First-principles data

compound & symmetry & system & functional & result \\
\hline
Li2(BH4)(NH2) & R-3 & - & r2SCAN & % change in a per 1% change in cell volume 0.16; per cent change in c-axis length for a unit-cell volume change of 1 per cent 0.67 \\
cubic perovskite RbCaH$_3$ & - & - & r2SCAN & average energy of the polar longitudinal-optic modes 84 meV \\
Li5NbO5 & C2/m & electrons & HSE06 + spin-orbit coupling & thermopower S with 1e+18 carriers/cm³ at 900 K -777 uV/K; thermopower S with 1e+19 carriers/cm³ at 900 K -579 uV/K; thermopower S with 1e+20 carriers/cm³ at 900 K -382 uV/K; thermopower S with 1e+21 carriers/cm³ at 900 K -194 uV/K \\
Ba2La2O5 & Pnma & electrons & HSE06 + spin-orbit coupling & (PF/τ)_max (300 K) 2.9 ×10¹⁰ W/(m K² s); (PF/τ)_max (600 K) 7.3 ×10¹⁰ W/(m K² s); (PF/τ)_max (900 K) 12 ×10¹⁰ W/(m K² s) \\
tetragonal Al1 Li1 Te2 & I$\bar{4}$2d, tetragonal & mobile electrons & HSE06 + spin-orbit coupling & thermopower S with 1e+18 carriers/cm³ at 600 K -567 uV/K; thermopower S with 1e+19 carriers/cm³ at 600 K -374 uV/K; thermopower S with 1e+20 carriers/cm³ at 600 K -208 uV/K; thermopower S with 1e+21 carriers/cm³ at 600 K -95 uV/K \\
TlSrF5 & C2/c & at 300 K & r2SCAN & force from third-order IFCs as % of that from second-order IFCs at classical thermal displacements 20; four-phonon scattering as a percentage of all scattering of heat-carrying phonons 26; Wigner coherence term as a percentage of total κ$_L$ 35 \\
Cu2MgCr4S8 & R-3m & at 600 K & r2SCAN & force from third-order IFCs as % of that from second-order IFCs at classical thermal displacements 23; four-phonon scattering as a percentage of all scattering of heat-carrying phonons 26; Wigner coherence term as a percentage of total κ$_L$ 31 \\
triclinic C$_2$H$_6$MnO$_6$P$_2$ & P$\bar{1}$, triclinic & - & r2SCAN+rVV10 & root-mean-square displacement of Mn along one axis at 298 K 0.095 Å; root-mean-square displacement of H along one axis at 298 K 0.176 Å; root-mean-square displacement of C along one axis at 298 K 0.112 Å; root-mean-square displacement of P along one axis at 298 K 0.088 Å; root-mean-square displacement of O along one axis at 298 K 0.117 Å \\